uncovered Cu(111) compared with a SiOCH surrogate, methylated amorphous SiO2 carrying 2.8 Si-bound CH3 and 1.4 OH per nm², initial uptake of bis(ethylcyclopentadienyl)ruthenium after the inhibitor acetylacetone (enol) (100 Pa; a full layer wherever it stays), precursor gas at 10 Pa | transition-state theory on optB88-vdW//r²SCAN+rVV10 (no better than guessing on published processes) (remark: r2SCAN+rVV10 missed its lab check on sticking probabilities; first steps on ideal surfaces, not a film's selectivity; one patch of a glass that a learned potential made; the limits are for a further step that takes 1 s or no time; the slab may have a lower form; this approach missed its lab check on selectivity; uptake on Cu(111) may be too high; uptake on SiOCH may be too high) | lower limit of log10 of the uptake rate on Cu(111) over that on SiOCH (150 °C) 9.4 | lower limit of log10 of the uptake rate on Cu(111) over that on SiOCH (250 °C) 9.8 | lower limit of log10 of the uptake rate on Cu(111) over that on SiOCH (350 °C) 7.6 | upper limit of log10 of the uptake rate on Cu(111) over that on SiOCH (150 °C) 18.1 | upper limit of log10 of the uptake rate on Cu(111) over that on SiOCH (250 °C) 13.2 | upper limit of log10 of the uptake rate on Cu(111) over that on SiOCH (350 °C) 10.4